With LDA, we obtain for the (102) Sc3HfSi8 surface (Pmm2) a surface energy per unit area of 1.7 J m-2.
With r2SCAN+rVV10, we obtain for Sc4SeS2 (R-3m) an elongation of the crystal's equilibrium form of 1.12, an equilibrium morphology flatness of 1, a fractional area of the dominant set of symmetry-equivalent faces on the Wulff polyhedron of 94 %, an area-weighted mean surface energy from the Wulff construction of 0.897 J m-2, a formation energy at a particle size of 5 nm of -1.597 eV atom⁻¹ and an ECS sphericity of 0.81.
Calculations on the (11-2) NaNd3MnTi3O12 surface (P1) with r²SCAN (remark: may be polar) yield a surface energy per unit area of 1.3 J m-2.
With r²SCAN, we obtain for the V_N^{×} defect in Mg2NbN3 (C2/c) (N-rich limit) a ΔE_f of 3.6 eV.
With r²SCAN, we obtain for the (212) MnGa2 surface (P-1) a work function φ of 4.2 eV.
Calculations on the (10-10) 6H-Ba3CoIr2O9 surface with RPBE yield an O adsorption energy (RPBE) of 1.716 eV, a RPBE adsorption energy of OOH of 3.50 eV and a relative adsorption energy E_ad(O) − E_ad(OOH) at the RPBE level of -1.79 eV.
With r2SCAN+rVV10, we obtain for Ti4O5 (I4/m) an elongation of the crystal's equilibrium form of 1, an equilibrium morphology flatness of 1.02, a fractional area of the dominant set of symmetry-equivalent faces on the Wulff polyhedron of 60 %, an area-weighted mean surface energy from the Wulff construction of 1.426 J m-2, a formation energy at a particle size of 5 nm of -2.887 eV atom⁻¹ and an ECS sphericity of 0.85.
With r²SCAN, we obtain for Tl3Mo15Se19 (P2_1/m) a G of 18 GPa and an E of 47 GPa.
Calculations on Pb2VO2(SeO3)2Cl (P2_1) with r²SCAN yield an enthalpy of formation of -1.5 eV atom⁻¹.
Calculations on the (001) TaSiAs surface (P4/nmm) with r²SCAN (remark: on (001), C next to Ta, O to As and Ta) yield a final-state energy for CO2 dissociation onto adjacent sites (r2SCAN) of 1.64 eV.
With r²SCAN, we obtain for Ba4InTaO8 (Cmmm) a ρ_calc of 6.97 g/cm3, an energy relative to competing phases of -33 meV/atom and a cohesive energy per atom of 5.89 eV atom⁻¹.
Calculations on PrAsO3 (P2_1/c) with r2SCAN+rVV10 yield an enthalpy of formation of -2.6 eV atom⁻¹.